[DFT (PBEsol)] cubic ordered Cd0.75Zn0.25S (P-43m, cubic) (remark: doubtful): static k value = 10